In₃Al₂NAs₄ (Cm, monoclinic), Pb substitutional on Al (Pb_Al) (site 2 of 2), 1 out of 6; DFT-PBEsol (remark: doubtful); substitution energy 1.74 eV
MgCd₂ZnO₄ (P3m1, trigonal), Sb substitutional on Mg (Sb_Mg), 1 out of 4; DFT-PBEsol; substitution energy 3.54 eV